r2SCAN predicts that FrAgF₃ (#140) has a ΔE to next VB (same spin) of 0.49 eV.
r2SCAN predicts that ordered Ta₁.₅Nb₀.₅S₃ (#182) has a ΔE to next VB (same spin) of 0.13 eV.
r²SCAN+rVV10 predicts that C₁₄H₁₄MnN₁₀ (#2) has a ΔE to next VB (same spin) of 0.15 eV.
r²SCAN+U+rVV10 gives SrFe₂I₈ (#12) a ΔE to next VB (same spin) of 0.02 eV.
r²SCAN+U predicts that Ca2CrNbO6 (Fm-3m) has a ΔE to next VB (same spin) of 0.33 eV.
r2SCAN gives Ca₂MnTcN₄ (#59) a ΔE to next VB (same spin) of 0.74 eV.
r²SCAN+U gives Zn₃CoAl₈O₁₆ (#115) a ΔE to next VB (same spin) of 0.00 eV.
r²SCAN+U gives CrPaO₄ (#60) a ΔE to next VB (same spin) of 0.00 eV.
r²SCAN+rVV10 gives CsCmPo₂ (#166) a ΔE to next VB (same spin) of 0.00 eV.
r²SCAN+U predicts that mullite-type Bi₂Fe₂Ga₂O₉ has a ΔE to next VB (same spin) of 0.37 eV.
r²SCAN+U predicts that PaMo5O16 (P2) has a ΔE to next VB (same spin) of 0.12 eV.
r2SCAN gives Rb₃Li₂HgF₉ (#164) a ΔE to next VB (same spin) of 0.00 eV.